r2SCAN meta-GGA run on orthorhombic ScZnAl (Cmcm) finished: N(EF) divided by the mean N(E) on the fuller side = 1.20, average electronic DOS on the fuller side of EF = 0.54 per eV per atom